Computed values

According to r2SCAN meta-GGA, a neutral Ca vacancy in CaAg11Zn (space group C2/m) (Ca-rich) has a defect formation energy of 2.81 eV. At the r²SCAN+rVV10 level, a neutral Se vacancy in In3Se4 (space group R-3m) (site 6c at 0 0 0.13, Se-rich) shows a defect formation energy of 2.16 eV. At the r2SCAN meta-GGA level, a neutral Ag monovacancy (VAg) in argyrodite-type Ag₇TaS₆ (space group Pc) (2a position, fractional coordinates 0.44, 0.14, 0.94, silver-rich environment) shows a defect formation energy of 0.68 eV. According to r2SCAN meta-GGA, a neutral Cu monovacancy (VCu) in C16 CuAl₂ (Cu-rich conditions) has a defect formation energy of 1.13 eV. At the r2SCAN meta-GGA level, a neutral Cu vacancy in Cu2HfTe3 (space group C2/m) (site 4i at 0.29 0 0.58, Cu-rich) shows a defect formation energy of -0.04 eV. At the r2SCAN meta-GGA level, a neutral S monovacancy (VS) in tetragonal ZrS (space group P4/nmm) (S-rich conditions) shows a defect formation energy of 3.66 eV. According to r2SCAN meta-GGA, a neutral Pb monovacancy (VPb) in hexagonal SrHgPb (space group P6₃mc) (Pb-rich conditions) has a defect formation energy of 1.06 eV. According to r2SCAN meta-GGA, a neutral vanadium monovacancy (v_V) in orthorhombic TaVO₅ (space group Pnma) (V-rich conditions) has a defect formation energy of 12.57 eV.